Calculated properties

Crystal	Space group	Theory	Result
ErZrSbO₅	P1̄	DFT (r2SCAN)	heat of formation -3.10 eV per atom
cobalt gallium vanadium telluride (CoGa₂VTe₆)	P6₃/mmc	r2SCAN+rVV10	heat of formation -0.29 eV per atom
iron aluminum oxide (Fe₄Al₂O₉)	P3̄c1	hybrid DFT (HSE06)	calculated electronic band gap 3.24 eV
Pd-Pt-Cu compound Pd₇Pt₆Cu₁₉	R3̄m	DFT (r2SCAN)	heat of formation -0.12 eV per atom